{"formula": "surface-hydroxylated m-HfO2(001) (7.6 OH_br/nm²)", "case": "surface Hf atom (bonded to 7 O; 1.4 Å below the adsorbate-free surface's top heavy atom) beside reacted XeF2 (split into Xe (with no bond to the surface) and 2 × F (on Hf)), at a coverage of 0.95/nm²", "xc": "HSE06 ΔSCF on r2SCAN+rVV10 geometries", "remark": "its lab check passed, but had no case like this; its calibration, in a metal, may not carry over; other products may be lower; less sure for a transition metal in a compound", "core-level Hf 4f7/2 binding energy (from the vacuum level of the adsorbate-free surface, calibrated to one measured line) [eV]": 21.12}